Simulation summary

With HISS, we obtain for a Si dangling bond (backed by three Si, a centre of the Pb family) near the interface of SiO2 on Si(111) (1.1 Å into the Si from interface 1) (remark: one site in one model; the same calculation in HSE06 failed its lab check) a +1/0 CTL with respect to the VBM of Si of 0.24 eV and a 0/-1 CTL with respect to the VBM of Si of 1.40 eV.